Simulation summary

We ran DFT-HSE06 on H_i in rutile titanium dioxide in P4_2/mnm (charge 0, spin 1/2, about C1 symmetry, nucleus: Ti with 6 O at 1.88 to 2.02 Å, 2.83 Å from the atom with the most spin) (remark: hardly checked against measurements for such a metal; the orbital term is left out, and may be large) and found that its axial ⁴⁷Ti hyperfine coupling b (A∥ = a + 2b) is -1.50 MHz.